Simulation summary

Compound; Case; Functional; Remark; ΔE_seg vs. mid-slab site (< 0 if segregation is favored) [eV per Al]
free-standing (001) slab of antipolar orthorhombic (Pbca) HfO2 with 6 cation layers; Miller indices referred to the 10.0 × 5.2 × 5.0 Å cell, unpassivated, 1 Al_Hf + 1 H_i per 52 Å² surface cell, dopants in the outermost cation layer; r2SCAN+rVV10; this method missed its lab check; -2.208
m-ZrO2 (001) slab in vacuum (P21/c, 6 cation layers); 2×1 cell, bare, 1 Al_Zr + 1 H_i per 54 Å² cell, dopants in the outermost cation layer; r2SCAN+rVV10; "this method missed its lab check; includes a lasting rearrangement of the host"; -1.586
free-standing β-Ga2O3 (100) slab (C2/m phase) with 6 cation layers; surface-doped with 1 Al for Ga per 35 Å² cell (outermost cation layer), 2×1, clean, cell for indices 12.2 × 3.0 × 5.8 Å; one-shot HSE06 on r2SCAN+rVV10 orbitals and geometries; the same calculation in r2SCAN+rVV10 missed its lab check; 0.227